{"formula": "Y2PdGa", "sg": "Fm-3m", "xc": "DFT-r2SCAN", "mean atomic volume [Å^3/atom]": 22.3}
{"formula": "BaSrSH2", "sg": "C2/m", "xc": "DFT-PBEsol", "mean atomic volume [Å^3/atom]": 22.6}
{"formula": "Pt2AgZn2", "sg": "P4/mbm", "xc": "PET-OMat-S (machine-learned potential)", "mean atomic volume [Å^3/atom]": 16.0}
{"formula": "Rb2InBiBr6", "sg": "R3", "xc": "DFT-HSE06", "mean atomic volume [Å^3/atom]": 41.4}